## tetragonal Ba2HfS2Se2 (space group I4/mmm, No. 139)
DFT (r2SCAN) results
E_f: -2.21 eV/atom

## rhombohedral Lu3Te2SeH3 (space group R32, No. 155)
hybrid DFT (HSE06) results
E_f: -1.29 eV/atom

## monoclinic KHgS (space group C2/m, No. 12)
DFT (r2SCAN) results
E_f: -0.78 eV/atom

## tetragonal HgGeSb2 (space group I-42d, No. 122)
hybrid DFT (HSE06) results
remark: doubtful: it includes the strain energy of another functional's geometry
E_f: 0.04 eV/atom

## triclinic Zn2Hg2SeTe2S (space group P1, No. 1)
DFT (PBEsol) results
E_f: -0.32 eV/atom

## cubic V6FeIr (space group Pm-3, No. 200)
hybrid DFT (HSE06) results
E_f: -0.24 eV/atom

## orthorhombic Ta3TeS (space group Cmcm, No. 63)
r²SCAN+D3(BJ) results
E_f: -0.53 eV/atom

## triclinic Be2GeSiAs3P (space group P1, No. 1)
DFT (PBEsol) results
E_f: -0.22 eV/atom